Crystal & System & Functional & Remark & Result \\
\hline
clean Cu(111) & reaction [C6H5S]* + Hf(NMe2)4 → NMe2* + [C6H5S]Hf(NMe2)3 (Hf(NMe2)4 = tetrakis(dimethylamido)hafnium) at a full inhibitor layer of benzenethiol (bound by PhSH → C6H5S* + ½ H2; 5.4 per nm²), slab cell with a surface area of 1.48 nm² & r2SCAN+rVV10 & not checked against measurements; a lower path may exist; an inhibitor lifts off the surface, over an unknown barrier; from a constrained structure, not a true saddle & ΔE$_{TS}$ (vs. separated reactants) 9.82 eV; ΔE‡ (from the adsorbed state) 10.48 eV \\
a-HfO$_{2}$ (6.7 OH/nm²) & reaction O-[C3H9Si]* + Hf(NMe2)4 → O-Hf(NMe2)3* + [C3H9Si]NMe2 (Hf(NMe2)4 = tetrakis(dimethylamido)hafnium) at a full inhibitor layer of methoxytrimethylsilane (bound by SiMe3(OMe) + H* → SiC3H9* + CH4O; 2.5 per nm²), slab cell with a surface area of 1.19 nm² & rev-vdW-DF2//r2SCAN+rVV10 & not checked against measurements; an unconfirmed saddle; one patch of a glass that a learned potential made; other bonds change too & ΔE$_{TS}$ (vs. separated reactants) 1.06 eV; ΔE‡ (from the adsorbed state) 1.76 eV \\
a-SiO$_{2}$ (4.1 OH/nm²) & reaction [CH3O3S]* + Hf(NMe2)4 → NMe2* + [CH3O3S]Hf(NMe2)3 (Hf(NMe2)4 = tetrakis(dimethylamido)hafnium) at a full inhibitor layer of methanesulfonic acid (bound by MeSO3H + OH* → CH3SO3* + H2O; 3.4 per nm²), slab cell with a surface area of 1.45 nm² & ωB97M-V//r2SCAN+rVV10 & not checked against measurements; an unconfirmed saddle; one patch of a glass that a learned potential made; the slab has a lower form & ΔE$_{TS}$ (vs. separated reactants) -0.43 eV; ΔE‡ (from the adsorbed state) 0.56 eV \\
bare Ru(0001) & reaction [C6H17N2Si]* + MoO2Cl2 → Cl* + [C6H17N2Si]MoO2Cl* at a full inhibitor layer of bis(dimethylamino)dimethylsilane (bound by SiMe2(NMe2)2 → SiC6H17N2* + ½ H2; 1.9 per nm²), 1.57 nm² cell & r2SCAN+rVV10 & not checked against measurements; from a constrained structure, not a true saddle & ΔE$_{TS}$ (vs. separated reactants) -0.25 eV \\
non-crystalline Si$_{3}$N$_{4}$ with 4.3 surface NH$_{2}$ and 4.3 surface NH per square nanometer & reaction Mo(CO)6 → MoC6O6(NH2)* (in which the surface's Si-N bond parts, with what it took from the surface in brackets) at a full inhibitor layer of butylamine (bound by BuNH2 → C4H11N*; 1.7 per nm²), slab cell with a surface area of 1.16 nm² & optB88-vdW//r2SCAN+rVV10 & not checked against measurements; its edge-sharing tetrahedra may be unusually reactive; one patch of a glass that a learned potential made; the slab has a lower form & ΔE$_{TS}$ (vs. separated reactants) 0.42 eV; ΔE‡ (from the adsorbed state) 1.20 eV; E$_{TS}$(inhibited) − E$_{TS}$(uninhibited), each at its best site -0.48 eV; reaction energy from the separated reactants to the adsorbed products -0.75 eV \\
glassy Ta$_{2}$O$_{5}$ & reaction Ta-O + HF → Ta-F + H-O of one molecule with one Ta-O bond, lowest of all such bonds tested & rev-vdW-DF2 on r2SCAN+rVV10 geometries & barely checked against measurements; a learned potential made the glass; probably about 0.2 eV too low, to judge by coupled cluster on molecules; the search is unsure in glasses with a metal; the molecule may have easier ways to react; the attacked bond doesn't fully break & barrier height ΔE‡ relative to the infinitely separated molecule and glass -0.24 eV \\
clean W(110) & reaction [C5H7O2]* + HfCp2Cl2 → Cl* + [C5H7O2]Hf(C5H5)2Cl* (HfCp2Cl2 = dichlorobis(cyclopentadienyl)hafnium) at a full inhibitor layer of acetylacetone (enol) (bound by Hacac → C5H7O2* + ½ H2; 2.7 per nm²), slab cell with a surface area of 1.48 nm² & r2SCAN+rVV10 & not checked against measurements; an unconfirmed saddle & ΔE$_{TS}$ (vs. separated reactants) 1.74 eV; ΔE‡ (from the adsorbed state) 2.27 eV \\
TiN(111), with a full layer of NH in the places of the next N & reaction N-H* + MoO2Cl2 → N-MoOCl2(OH)*, 0.93 nm² cell & r2SCAN+rVV10 & this method missed its lab check on barriers & ΔE$_{TS}$ (vs. separated reactants) -0.48 eV \\
amorphous Al2O3 with 7.2 OH per nm² & reaction O-H* + MoCl5 → O-MoCl4* + HCl at a full inhibitor layer of butylsilane (bound by SiH3(nBu) + H* → SiC4H11* + H2; 2.7 per nm²), 1.11 nm² cell & rev-vdW-DF2//r2SCAN+rVV10 & not checked against measurements; an unconfirmed saddle; one patch of a glass that a learned potential made; the slab has a lower form & ΔE$_{TS}$ (vs. separated reactants) 0.28 eV; ΔE‡ (from the adsorbed state) 1.16 eV; E$_{TS}$(inhibited) − E$_{TS}$(uninhibited), each at its best site 1.29 eV \\